Calculated properties

At the PBE0-D3(BJ)//ωB97X-D3(BJ) level, the gas-phase dissociative ionization e⁻ + GeH2(NMe2)2 → GeH2(NMe2) + NMe2⁺ + 2 e⁻ (remark: not checked against measurements; a ground state's spin is unsure; the ion is taken intact, though it has a lower isomer) shows a thermochemical threshold energy at 0 K of 11.50 eV.